{"formula": "SrLa4Sb5", "sg": "Immm, no. 71", "xc": "r2SCAN+rVV10", "enthalpy of formation [eV/atom]": -1.40}
{"formula": "Ba2Pt3AuSi4", "sg": "P-4m2, no. 115", "xc": "DFT (r2SCAN)", "shortest Pt–Si distance [Å]": 2.50, "shortest Au–Si distance [Å]": 2.57, "shortest Ba–Si distance [Å]": 3.33}